Calculations on ordered Mg<sub>0.25</sub>Cd<sub>0.75</sub>Se<sub>0.5</sub>S<sub>0.5</sub> [Cmm2] with WC yield a mean electron effective mass of 0.13 electron masses.

Calculations on Pt4I3Br5 [P1] with GGA-PBEsol yield a mean electron effective mass of 0.53 electron masses.

With AM05, we obtain for NaB<sub>2</sub>NbO<sub>6</sub> [R-3] a mean electron effective mass of 1.33 electron masses.

Calculations on ordered Ga<sub>0.2</sub>Al<sub>0.8</sub>Sb<sub>0.4</sub>As<sub>0.6</sub> [R3m] with r²SCAN yield a mean electron effective mass of 0.09 electron masses.

Calculations on beryllium peroxide [Pa-3] with HLE16 yield a mean electron effective mass of 2.32 electron masses.

Calculations on Sn3GeSe4 [Cm] with r2SCAN+rVV10 (remark: doubtful) yield a mean electron effective mass of 0.43 electron masses.

Calculations on calcium scandium tantalum oxide (Ca<sub>2</sub>ScTaO<sub>6</sub>) [I4/m] with WC (remark: doubtful) yield a mean electron effective mass of 0.91 electron masses.

With r²SCAN, we obtain for Cu<sub>2</sub>POF<sub>5</sub> [Imm2] (remark: doubtful: it relaxed to a cell whose proportions differ from the given one's by over 8%) a mean electron effective mass of 0.67 electron masses.

With LDA, we obtain for potassium lead iridium hydride (KPbIrH<sub>6</sub>) [P3m1] a mean electron effective mass of 0.69 electron masses.

Calculations on CsNbCl6 [R-3] with GGA-PBEsol (remark: doubtful) yield a mean electron effective mass of 1.78 electron masses.

Calculations on Ba<sub>2</sub>TlSbO<sub>6</sub> [I4/m] with HSE yield a mean electron effective mass of 0.24 electron masses.

With r2SCAN+rVV10, we obtain for ordered Cd<sub>0.25</sub>Mg<sub>0.75</sub>S<sub>0.75</sub>Se<sub>0.25</sub> [R3m] a mean electron effective mass of 0.24 electron masses.

Calculations on Rb<sub>2</sub>MgSiSe<sub>4</sub> [I-42m] with TASK yield a mean electron effective mass of 0.76 electron masses.

Calculations on NaYSeTe [R3m] with HSE yield a mean electron effective mass of 0.47 electron masses.

With HSE, we obtain for In3Ga2AsP4 [Imm2] a mean electron effective mass of 0.09 electron masses.

With WC, we obtain for half-Heusler YNiBi (at 8 gigapascals) (remark: doubtful: the gap is so narrow that the bands may be inverted) a mean electron effective mass of 0.68 electron masses.

With rSCAN, we obtain for rubidium potassium sodium arsenide (RbKNaAs) [P6<sub>3</sub>mc] a mean electron effective mass of 0.13 electron masses.

Calculations on Sr2Cu2SSeF2 [P4mm] with r²SCAN yield a mean electron effective mass of 0.32 electron masses.

Calculations on ordered Na<sub>0.5</sub>Li<sub>0.5</sub>SrCl<sub>3</sub> [R3] with GGA-PBEsol yield a mean electron effective mass of 0.41 electron masses.

With SCAN, we obtain for rubidium magnesium silver telluride (RbMgAgTe<sub>2</sub>) [I-4m2] a mean electron effective mass of 0.18 electron masses.

Calculations on Ba<sub>3</sub>Br<sub>5</sub>Cl [Amm2] with GGA-PBEsol yield a mean electron effective mass of 0.55 electron masses.

Calculations on LiTl2AlCl6 [Fm-3m] with LDA (VWN) (remark: doubtful) yield a mean electron effective mass of 0.41 electron masses.

Calculations on NaAlSTe [I212121] with TASK yield a mean electron effective mass of 0.43 electron masses.

Calculations on ordered Cs<sub>0.5</sub>K<sub>0.5</sub>CuCdS<sub>2</sub> [Cmm2] with mBJ yield a mean electron effective mass of 0.54 electron masses.

With GGA-PBEsol, we obtain for FrPtH [Cmcm] a mean electron effective mass of 0.32 electron masses.

With LDA, we obtain for CdHgZnTe3 [Imm2] a mean electron effective mass of 0.03 electron masses.

With GGA-PBEsol, we obtain for potassium tantalum arsenide (KTaAs<sub>2</sub>) [I-42d] a mean electron effective mass of 0.69 electron masses.

With GGA-PBEsol, we obtain for Mg2Zn2STe3 [Pmm2] a mean electron effective mass of 0.15 electron masses.

Calculations on magnesium lanthanum copper phosphide (MgLaCuP<sub>2</sub>) [P3m1] with mBJ yield a mean electron effective mass of 0.69 electron masses.

Calculations on In4AlP4As [Imm2] with PBEsol+D3(BJ) yield a mean electron effective mass of 0.07 electron masses.

Calculations on Rb<sub>2</sub>AcYTeS<sub>3</sub> [Pm] with GGA-PBEsol (remark: doubtful) yield a mean electron effective mass of 0.53 electron masses.

Calculations on ScCsC2S6 [R-3] with r²SCAN yield a mean electron effective mass of 0.75 electron masses.